DFT results

## InTe, atomically thin sheet
PBEsol results
computed electronic band gap: 1.35 eV

## AlGa5Sb6 (space group Cm, #8)
PET-MAD-S 1.6 (machine-learned potential) results
atomic volume: 29.0 Å3/atom

## AlIn2Cu3O6 (space group C2/m, #12), (100) facet, 21.1 Å thick layer
MACE-MPA-0 (machine-learned potential) results
surface energy per unit area: 1.59 J m-2

## NiCo2RuSi8 (space group P4/mmm, #123), point defect Ga_Co, substitution level 1/4
PBEsol results
DOS near E_F (about ±0.4 eV): 0.274 states/eV per atom

## Ni2Co2MoV (space group C2, #5)
PBE results
Ni–neighbour distance averaged over the 12 closest atoms: 2.555 Å
Co–neighbour distance averaged over the 12 closest atoms: 2.551 Å

## AlRu2Nb (space group P4/mmm, #123), neutral point defect V_Ru, 32-atom simulation cell
WC results
DOS near E_F (about ±0.4 eV): 0.377 states/eV per atom

## Ti2SrBaO6 (space group R3m, #160), point defect N_O (5-fold site), 8.33% N doping
PBEsol results
length of lattice vector a: 5.587 Å
cell parameter along the c axis: 13.71 Å
average of the 2 shortest interatomic distances from the doping site: 1.992 Å
lattice volume change on a per-atom basis: 0.607 %

## ZrSi3O8 (space group P3, #143), neutral point defect V_O (site 4 of 4), 36-atom simulation cell
PBE results
computed largest gap near E_F: 3.386 eV
computed energy of the lowest unoccupied state relative to the highest occupied state: 3.386 eV

## ordered Sn0.5Ge0.5O2 (space group Cmmm, #65), neutral point defect Sn_Ge, 24-atom simulation cell
PBEsol results
avg. 1NN radial relaxation around the defect (+ outward, − inward): 0.108 Å
max. displacement of host atoms: 0.129 Å

## trigonal Te (space group P3121, #152), (0001) facet, 6.0 Å thick layer
PBEsol results
z_max − z_min of the slab's atomic positions: 3.446 Å

## TiTa2C3 (space group P-3m1, #164), (10-10) facet, 10.9 Å thick layer
PBE results
DOS near E_F (about ±0.2 eV): 0.311 states/eV per atom

## Co (space group Fm-3m), (110) surface, 4.9 Å film
EAM (force field) results
surface energy per unit area: 2.98 J m-2
experiment: Co (Fm-3m): mean surface energy = 2.282 J/m² (high temperature, near melting point)